Calculated properties

We ran r2SCAN on BaPdP2O7 [No. 62] and found that its elastic stiffness C11 is 98.8 GPa, its elastic stiffness C12 is 40.0 GPa, its elastic stiffness C13 is 12.3 GPa, its elastic stiffness C22 is 53.8 GPa, its elastic stiffness C23 is 11.5 GPa and its elastic stiffness C33 is 47.8 GPa.